Calculated properties

- Ga4Te3Se3 (P1), at 2 GPa: HISS computed band gap 2.4 eV
- AgMg₂GaO₄ (I-42m, No. 121): LAK (remark: doubtful: it includes the strain energy of another functional's geometry) formation energy -2.2 eV per atom
- LaAgGa₆ (P4/mmm, No. 123): r2SCAN+SOC density of states within about 0.2 eV of the Fermi level 0.227 states/eV per atom
- Au₅Sn (R32, No. 155): LDA (remark: without LO-TO splitting) highest zone-center phonon 164 cm⁻¹
- Cu₈PdPt (P4/m, No. 83): PBEsol bulk modulus 183 GPa
- ZnHfN₂ (R-3m, No. 166): SOGGA (remark: doubtful) electron effective mass 0.47 electron masses
- griceite (LiF), under biaxial strain of +1.6% in the (110) plane, other dimensions fixed: v2-sregTM computed smallest direct gap 9.032 eV; vs experimental value: unstrained LiF (NaCl structure, Fm-3m): band gap = 13.6 eV
- PtPd (P-6m2): PET-MAD-S 1.6 (machine-learned potential) formation energy 0.0 eV per atom